{"compound": "trigonal BaLaCu2Sb2", "space_group": "P-3m1", "method": "PBEsol with the coupling to phonons", "Sommerfeld coefficient γ [mJ/(mol K²)]": 12.27}
{"compound": "rhombohedral Li2Cu3Si", "space_group": "R-3m", "method": "PBEsol with the coupling to phonons", "Sommerfeld coefficient γ [mJ/(mol K²)]": 7.62}
{"compound": "cubic La3Ga", "space_group": "Pm-3m", "method": "PBEsol with the coupling to phonons", "Sommerfeld coefficient γ [mJ/(mol K²)]": 38.23}
{"compound": "L21 Cu2ZrAl", "method": "PBEsol with the coupling to phonons", "Sommerfeld coefficient γ [mJ/(mol K²)]": 4.22}